Computed values

1. Mg6Sn5Bi (space group C2/m), neutral Sn vacancy (site 1 of 3), 24-atom cell: HSE06 hybrid DFT density of states within about 0.4 eV of the Fermi level 0.361 states/eV per atom
2. AlB2-type scandium diboride: r2SCAN meta-GGA density of states within about 0.2 eV of the Fermi level 0.281 states/eV per atom, mean Fermi velocity 6.311 10⁵ m/s
3. HfZrTiSnS8 (space group P2/m, monoclinic): BEEF-vdW energy of mixing from HfZrSn2S8 and HfZrTi2S8 in the P2/m structure 6.048 meV/atom
4. BaV3O8 (space group P21/m), F substituting for O (site 3 of 6), 1 in 32: HSE12 (remark: doubtful) calculated widest gap near the Fermi level 3.174 eV
5. ScSe2, substitutional Zr on the Sc site (Zr_Sc) in a sheet, 1 in 12: HSE06 hybrid DFT substitution energy 0.79 eV
6. InGaN2 (space group Cc, monoclinic), substitutional Al on the In site (Al_In) (site 1 of 2), 1 in 12: r2SCAN meta-GGA lattice constant a 6.717 Å, lattice constant b 11.57 Å, lattice constant c 5.402 Å, mean distance from the doped site to its 4 nearest neighbours 1.931 Å, change in volume per atom -1.637 %
7. In2SbBi (space group I-42d, tetragonal), (110) slab, 4.7 Å film: DFT-LDA ionization potential 4.64 eV
8. rhombohedral samarium oxyfluoride, (0001) slab, 12.8 Å film: r2SCAN meta-GGA work function 4.99 eV
9. Na3NbSe4 (space group I-43m, cubic), (001) slab, 7.4 Å film: HSE06 hybrid DFT electron affinity 4.06 eV
10. Cd4HgS4Te (space group Imm2, orthorhombic), (100) slab, 6.4 Å film: DFT (PBEsol) electron affinity 4.27 eV
11. Y5Ir3 (space group P63/mcm, hexagonal), substitutional Hf on the Y site (Hf_Y) (14-fold site), 1 in 20: MVS density of states within about 0.4 eV of the Fermi level 0.721 states/eV per atom
12. Ga2BAs3 (space group I-4m2), (100) surface, 5.6 Å film: r2SCAN meta-GGA (remark: doubtful) work function 5.05 eV
13. VFe2Pt2 (space group C2/m, monoclinic), (100) slab, 8.9 Å film: DFT (PBEsol) (remark: doubtful) density of states within about 0.2 eV of the Fermi level 0.981 states/eV per atom, spin polarisation near the Fermi level -39.21 %, largest spin moment on one atom 3.020 μB
14. NaGaTe2 (space group I-42d, tetragonal): DFT (PBEsol) formation energy -0.54 eV/atom
15. Ba3In2WO9 (space group P-3m1): B3LYP calculated widest gap near the Fermi level 4.195 eV, calculated gap between filled and empty levels 4.195 eV
16. GeO2 (germania) (space group Ima2, orthorhombic), substitutional Sn on the Ge site (Sn_Ge), 12.5% Sn: HSE06 hybrid DFT lattice constant a 10.94 Å, lattice constant b 8.609 Å, lattice constant c 5.226 Å, mean distance from the doped site to its 4 nearest neighbours 1.928 Å, change in volume per atom 3.721 %